Simulation summary

Calculations on GaLi2 [Cmcm] (r2SCAN-optimized geometry with lattice parameters c < a < b) with LAK + Boltzmann transport with a constant relaxation time (remark: the same calculation in r2SCAN missed its lab check on Hall coefficients for a constant mean free path; a component's sign depends on the scattering that is assumed) yield an ordinary weak-field Hall coefficient at 295 K (negative if electron-like) (field along a) of 1.47 ×10⁻¹⁰ m³/C, an ordinary weak-field Hall coefficient at 295 K (negative if electron-like) (field along b) of 0.340 ×10⁻¹⁰ m³/C, an ordinary weak-field Hall coefficient at 295 K (negative if electron-like) (field along c) of 0.393 ×10⁻¹⁰ m³/C and an ordinary weak-field Hall coefficient at 295 K (negative if electron-like) (averaged over directions) of 0.736 ×10⁻¹⁰ m³/C.

With PBE0-D3(BJ), we obtain for gaseous MoF5(NMe2) a shortest Mo-F distance (centre to ligand) of 1.844 Å, a longest Mo-F distance (centre to ligand) of 1.859 Å, a Mo-N distance (centre to ligand) of 1.912 Å, an intrinsic atomic orbital charge on the central Mo of 2.18 e and a Bader charge on the central Mo of 3.10 e.

Calculations on the reaction H2* → 2 H* on Ru(0001) precovered with 1.3 dmpd per nm² (1.59 nm² cell, dmpd: 2,4-dimethylpentadienyl) with rev-vdW-DF2 (remark: this method missed its lab check on clean surfaces' barriers; the clean surface's cell may differ in width) yield an energy of the transition state less that on the clean surface, both relative to the gas of 0.07 eV.

With r2SCAN+rVV10, we obtain for a rutile cell of 8 TiO2 formula units with 1 Ti replaced with Gd and 1 H inserted interstitially (lowest-energy config. found, stress = 0, SG P1, ideal rutile axes, a ≤ b) (remark: not checked against measurements; the cell is polar, so this may be a frozen ferroelectric's response; undoped rutile TiO2 comes out much too soft; includes local shifts around the defects) an ionic polarization from formal charges of 18.4 μC/cm².

With ωB97M-V/SMD//B3LYP-D4 with no outer waters, we obtain for the aqueous ligand substitution [Hf(OH)4(H2O)2] + C3H4O4 → [Hf(C3H2O4)(OH)2(H2O)3] + H2O (ligand, in any protonation state: malonate) (remark: not checked against measurements, and ωB97M-V/SMD's mean absolute error on binding constants is 8.1 log units) a log10 of the equilibrium constant at 25 °C of 9.3 and a standard Gibbs energy of reaction at 25 °C of -52.8 kJ/mol.

Calculations on the reaction Si-O + H2 → Si-H + H-O of one molecule with one Si-O bond in amorphous Si2N2O (at one 1.6 Å bond picked as typical, with the attacked Si bonded to 3 O and 1 N, and the leaving O to 2 Si at an angle of 145° to the bond, at the transition state) with r2SCAN+rVV10 (remark: a learned potential made the glass; other bonds change too; the attacked bond doesn't fully break) yield an imaginary wavenumber with the rest of the glass held still of 1113 cm-1, a distance from the attacked Si to the leaving O of 1.81 Å, a distance from the attacked Si to the molecule's attacking H of 1.56 Å, a distance from the molecule's attacking H to the transferred H of 1.15 Å and a distance from the leaving O to the transferred H of 1.15 Å.

Calculations on wurtzite GaN doped with 8.33% B on the cation sites ((0001) film, ε_xx = ε_yy = -1%, single SQS cell (Ga44B4N48)) with r2SCAN+rVV10 yield a mean Born effective charge of Ga (perpendicular to c) of 2.61 e, a mean Born effective charge of Ga (along c) of 2.75 e, a mean Born effective charge of B (perpendicular to c) of 2.35 e, a mean Born effective charge of B (along c) of 2.46 e, a mean Born effective charge of N (perpendicular to c) of -2.59 e and a mean Born effective charge of N (along c) of -2.73 e.

Calculations on interstitial H in amorphous In-Ga oxide (In:Ga = 3:1) (180-atom sample no. 2) with DD-PBE0 (remark: a learned potential made the glass; the activation energy is too high, to judge by measurements) yield a long-range migration barrier from the deepest site (charge +1) of 1.26 eV.

Calculations on the reaction of [PtCl4(OH)2]²⁻ with Cl⁻ and H⁺ in water to give [PtCl5(OH)]²⁻ and H2O with r2SCAN-D4/SMD//B3LYP-D4 with no outer waters and a literature proton hydration energy (remark: not checked against measurements, and ωB97M-V/SMD's mean absolute error on binding constants is 8.1 log units) yield a log10 of the equilibrium constant at 25 °C of 13.0.

With HISS, we obtain for a F substitutional in cubic diamond (carbon) (total magnetic moment 1 μB for q = 0 and 2 μB for q = -1) (remark: may be a broken-symmetry spin state) a mass-weighted displacement ΔQ between the charge states (0/-1) of 0.46 amu^½ Å and a largest displacement of an atom between the charge states (0/-1) of 0.07 Å.

Calculations on sphalerite-type AlN with Sb occupying 25% of the cation sublattice (fully relaxed Al36Sb12N48 supercell, one special quasi-random structure) with DFT (r2SCAN) (remark: not checked against measurements) yield an energy relative to the wurtzite phase of 40.1 meV per formula unit.

Calculations on migration of the Cu interstitial in alpha-quartz silicon(IV) oxide [P3_221] (path: the lowest for long-range travel along one line, charge +1) with DFT (r2SCAN) (remark: not checked against measurements) yield a migration barrier of 0.05 eV, a migration volume (positive if pressure raises the barrier) of 1.0 Å³, a slope of the migration barrier with tensile biaxial strain in the (001) plane of -6 meV/%, a slope of the migration barrier with tensile strain under uniaxial stress along [100] (minimum over orientations) of -22 meV/% and a slope of the migration barrier with tensile strain under uniaxial stress along [100] (maximum over orientations) of 8 meV/%.